| crystal | symmetry | system | functional | cell volume per atom [Å^3/atom] |
|---|---|---|---|---|
| tetragonal TiNbAs | P4/nmm | - | HISS | 16 |
| orthorhombic GeI3F | Pnma | at 4.5 GPa | rVV10 | 29 |
| rhombohedral Ga4Al3As7 | R3 | at 4 GPa | PET-MAD-S 1.6 (machine-learned potential) | 22 |
| cubic TiNi4Au | F-43m | at 10 GPa | EAM (force field) | 12 |
| cubic Fr2TeCl6 | Fm-3m | (110) in-plane biaxial strain of +2.4% | PBEsol | 34 |
| orthorhombic Nb3W2Mo3 | Immm | - | PET-OMat-S (machine-learned potential) | 17 |
| orthorhombic TiVB2 | Amm2 | - | TM | 10 |
| trigonal ordered MoSe0.25Te1.75 | P3m1 | - | LDA | 23 |
| orthorhombic TaCrNi6 | Pmm2 | - | PBEsol | 11 |
| tetragonal copper nitroprusside (FeCuC5N6O) | - | - | HSE06 | 20 |
| triclinic SnSi3Sb4S4 | P1 | - | rev-vdW-DF2 | 27 |
| Ag2GeSiTe4 | Fmm2 | -1% uniaxial strain along [001] | PET-OMat-S (machine-learned potential) | 32 |